Computed values

According to r2SCAN meta-GGA, Sr$_{2}$P$_{2}$Se$_{6}$ (P2$_{1}$/c, #14) has a calculated density of 4.31 g/cm^3, an E$_{compound}$ − E$_{competing}$ phases of -144 meV atom⁻¹ and a cohesive energy per atom of 3.70 eV atom⁻¹.